Task: estimate the HSE06 ΔSCF on r2SCAN geometries result for an O atom (neighbours Ga at 1.81 Å (which has 4 O), In at 2.09 Å (5 O), In at 2.15 Å (5 O), Zn at 2.37 Å (5 O)) in low-density a-InGaZnO₄ (ρ = 5.53 g/cm³) (quenched structure 8, no defects) (remark: not checked against measurements; a learned potential made the glass).
Answer: O 1s core-level binding energy shift relative to the O average in the defect-free film 0.11 eV